Calculated properties

At the r2SCAN+rVV10 level, the etch step (*O)3Si(OH) + HF(g) + HF(g) → (*O)2SiF(OH) + *OH + HF(g) (HF breaking the Si-O back bond, with a second HF as the proton's relay) on amorphous SiO2 with 4.1 OH per nm² (at a site where one Si atom starts bonded to O at 1.59, O at 1.61, O at 1.64, O at 1.65 Å, 1.45 nm² cell) (remark: not checked against measurements; one patch of a glass that a learned potential made; one site of one small amorphous model; the surface is metastable, as it has a lower form) shows a joint adsorption energy of both molecules prior to reaction, with negative values for bound states of -1.33 eV, an overall reaction energy, separated reactants to separated products of -0.21 eV, a ΔE_rxn (separated reactants → separated products, most favourable site found) of -1.44 eV and a reaction energy from the separated reactants to the adsorbed products, before desorption of -0.57 eV.